Calculated properties

PBEsol on HSE06 geometries run on GaAs, gallium–arsenic divacancy, charge -1, spin 1/2, about Cs symmetry, nucleus: As with 4 Ga at 2.44 to 2.49 Å, 2.47 Å from the atom with the most spin, mean of 2 alike (remark: this charge is never the stable one; the sign means little, as η is near 1) finished: arsenic-75 quadrupolar coupling constant C_Q = 34.3 MHz